First-principles data

With MACE-MPA-0 (machine-learned potential), we obtain for SrCaLa2Cu (P4/mmm, no. 123) a mean atomic volume of 38.1 Å3/atom.

Calculations on Ba3Mg2As4 (C2/m, no. 12) with DFT-PBEsol yield a mean atomic volume of 28.7 Å3/atom.

With DFT-PBEsol, we obtain for SiGe (Fmmm) a mean atomic volume of 22.5 Å3/atom.

With DFT-PBEsol, we obtain for Mg2Cd2HgTe5 (Imm2, no. 44) (-0.8% biaxial strain in the (100) plane) a mean atomic volume of 33.6 Å3/atom.